Simulation summary

NbGe2 (space group P6222, no. 180), neutral niobium vacancy, Nb-rich; r²SCAN; E_form 2.81 eV
K4Ho3BiTe8 (space group R-3m, no. 166), neutral potassium vacancy, lattice site 3a (0 0 0), μ_K at the K-rich limit; r2SCAN+rVV10; E_form 3.07 eV
perovskite YTiO3 (space group Pnma), neutral Y vacancy, Y-rich; r2SCAN+U; E_form 4.21 eV
C49-TiSi2, neutral titanium vacancy, Ti-rich; r²SCAN; E_form 2.95 eV
KAlH4P4O14 (space group P-1, no. 2), neutral phosphorus vacancy, P-rich chemical potentials, position 2i, (x, y, z) = (0.32, 0.24, 0.32); r2SCAN+rVV10; E_form 10.66 eV
YCoC2 (space group Amm2, no. 38), neutral cobalt vacancy, Co-rich; r²SCAN; E_form 1.32 eV
AgZnPO4 (space group P21/c, no. 14), neutral zinc vacancy, Zn-rich; r²SCAN (remark: ends as Ag on Zn's site beside a vacancy of Ag); E_form 5.09 eV
WP2 (space group Cmc21), neutral W vacancy, W-rich; r²SCAN; E_form 3.04 eV
AgZn2InTe4 (space group I-42m, no. 121), neutral indium vacancy, In-rich; r2SCAN+rVV10; E_form 2.96 eV
TaW7 (space group R-3m, no. 166), neutral tantalum vacancy, Ta-rich; r²SCAN; E_form 4.38 eV
Cd2SeS (space group I-42d), neutral S vacancy, S-rich; r2SCAN+rVV10; E_form 2.95 eV
LaZn3As3 (space group Pnma), neutral Zn vacancy, site 4c at 0.43 0.25 0.96, Zn-rich; r²SCAN; E_form 1.11 eV
L12 Ag3In, neutral indium vacancy, In-rich; r²SCAN; E_form 0.83 eV
La5Sn2Ge (space group Pbam, no. 55), neutral lanthanum vacancy, lattice site 2a (0 0 0), μ_La at the La-rich limit; r²SCAN; E_form 1.51 eV
Ca2Si5N8 (space group Cc), neutral Si vacancy, site 4a at 0.36 0.21 0.87, Si-rich; r²SCAN; E_form 8.25 eV
Ba3Sr4O7 (space group Immm, no. 71), neutral barium vacancy, Ba-rich chemical potentials, position 4i, (x, y, z) = (0, 0, 0.15); r²SCAN; E_form 6.98 eV
Sn3GeTe4 (space group R3m, no. 160), neutral tellurium vacancy, Wyck. 9b, frac. coords. 0.16 0.84 0.52, Te-rich environment; r2SCAN+rVV10; E_form 2.05 eV
SrCa6Ir (space group C2/c, no. 15), neutral calcium vacancy, 8f (0.15, 0.07, 0.54), under calcium-rich growth conditions; r²SCAN (remark: ends as Sr on Ca's site beside a vacancy of Sr); E_form 0.93 eV
Ag2In2GeS6 (space group Cc, no. 9), neutral silver vacancy, lattice site 4a (0 0.09 0), μ_Ag at the Ag-rich limit; r²SCAN; E_form 1.27 eV
MgZnS2 (space group P-4m2, no. 115), neutral zinc vacancy, Zn-rich; r²SCAN; E_form 4.93 eV
CaAg11Zn (space group C2/m, no. 12), neutral zinc vacancy, Zn-rich; r²SCAN; E_form 0.94 eV
InNbO4 (space group P2/c, no. 13), neutral niobium vacancy, Nb-rich; r²SCAN; E_form 15.15 eV
Hf3GeO8 (space group P-43m), neutral Ge vacancy, Ge-rich; r²SCAN; E_form 10.68 eV
HfCrP (space group Pnma, no. 62), neutral chromium vacancy, Cr-rich; r²SCAN; E_form 1.03 eV